r²SCAN molecular dynamics gives one impact of a neutral 50 eV Ar atom on free-standing single-layer hexagonal BN (incident along the normal, aimed at a point 0.1 Å from the highest B atom, on a line that passes 0.10 Å from B at the top and 1.38 Å from N at the top, slab at 0 K, at the moment of the greatest force on the projectile) (remark: one trajectory, not a mean) a force on the incident particle of 66.4 eV/Å, a projectile distance to the closest boron atom of 1.22 Å, a projectile depth coordinate measured from the host's highest atom (positive into the solid) of -1.04 Å and a projectile KE of 21.35 eV. r²SCAN molecular dynamics gives one impact of a neutral 35 eV Ar atom on initially clean buckled-dimer Si(100)-p(2×2) with 13.5 F atoms added per nm² (along the normal, straight-in line passing 0.72 Å from F (z = +1.0 Å) and 1.81 Å from Si (z = −0.2 Å), z from the top, slab at 0 K, when the projectile feels its largest force) (remark: one trajectory, not a mean) a force on the incident particle of 33.9 eV/Å, a projectile distance to the closest fluorine atom of 1.49 Å, a projectile depth coordinate measured from the host's highest atom (positive into the solid) of -1.96 Å and a projectile KE of 18.63 eV.